When the (110) facet of Al2Ru in I4/mmm (8.8 Å thick) is calculated with GGA-PBE (remark: doubtful: it includes the strain energy of another functional's geometry), the surface formation energy is 1.72 J/m².
We ran r²SCAN on a C-for-N substitution (next to 3 Mg and 1 Sn) in MgN2Sn in R3m (1 of 14 replaced) and found that its theoretical gap between the highest occupied and lowest unoccupied levels is 0.000 eV.